low-density amorphous structure of InGaZnO4 at 5.53 grams per cubic centimetre, H atom (neighbours Zn at 1.75 Å (which has 3 O), Zn at 1.77 Å (3 O); nearest O at 2.56 and 2.71 Å) at an O vacancy with one H 2.1 Å away (charge 0; as H on metal; the missing O was bonded to 2 In and 1 Zn; the metals nearest to the vacant site are In at 2.1 Å, In at 2.1 Å, Zn at 2.4 Å, Zn at 3.6 Å and Zn at 3.6 Å) / DFT (r2SCAN) (remark: a learned potential made the glass; the structure isn't a minimum in HSE06; it may ionize in a larger cell; this form is never the stable one in HSE06) / net s spin on the atom (in its PAW sphere) 0.018 electrons